Computed values

compound  symmetry  case  theory  CBM depth below vacuum [eV]
ordered Mg$_{0.5}$Zn$_{0.5}$O(11-20) slab  R-3m  9.0 Å film  DFT (PBE)  3.22
CdMgSe$_{5}$Zn$_{3}$(100) slab  Imm2  8.2 Å film  DFT (PBEsol)  3.98